Simulation summary

compound  space group  functional  V/N [Å^3/atom]
CdZnSSe  R3m  Stillinger-Weber (force field)  23.6
RuPtNi2Si4  Pm  PET-OMat-S (machine-learned potential)  13.4